When WNbCN (space group P3m1, #156) is calculated with DFT-LDA, the density of states within about 0.2 eV of the Fermi level is 0.148 states/eV per atom.